1. Sc2Se, (100) film, about 7 Å thick, with In for the outermost Sc: DFT-LDA E_vac − E_F 4.56 eV
2. TiVAs (P4/nmm), (100) surface, 8.9 Å film: r²SCAN E_vac − E_F 3.97 eV